Calculated properties

Calculations on the aqueous half-reaction [TeO2F4]²⁻ + 2 H⁺ + 2 e⁻ ⇌ [TeOF4]²⁻ + H2O with PBE0-D3(BJ)/SMD//B3LYP-D4 with 12 explicit outer waters (remark: the method's mean absolute error on like measurements is 0.19 V) yield a standard redox potential (vs. SHE) of 1.20 V. Calculations on the electrode reaction [Cu(C₄H₄O₅)(H₂O)₅] + e⁻ = [Cu(C₄H₄O₅)(H₂O)₂]⁻ + 3 H₂O in aqueous solution (ligand, in any protonation state: L-malate) with PBE0-D3(BJ)/SMD//B3LYP-D4 with 12 explicit outer waters (remark: the method's mean absolute error on like measurements is 0.19 V) yield a standard redox potential (vs. SHE) of 0.09 V.